DFT results

RbMgAuTe2 (I-4m2) by r2SCAN (remark: doubtful) -> hole mass (harmonic mean over directions) 0.778 m_e
UGe2 (Cmmm), +3% biaxial strain in the (100) plane by r2SCAN -> magnetic moment 0.75 μB per atom; vs expt.: unstrained UGe2 (Cmmm): saturation moment per atom 0.5 μB
Fe4PtNi (P6/mmm), -2% biaxial strain in the (0001) plane by PBEsol (remark: doubtful) -> magnetocrystalline anisotropy (positive for an easy axis) -0.397 meV/atom, magnetocrystalline anisotropy per volume (positive for an easy axis) -5.748 MJ/m³
ZnPdO2 (R-3m, no. 166) by r2SCAN -> lattice constant a 2.970 Å, lattice constant c 18.14 Å, density 7.327 g/cm³, mean distance to the nearest neighbour 1.954 Å, shortest distance from O to its first shell of neighbours 1.927 Å, longest distance from O to its first shell of neighbours 2.035 Å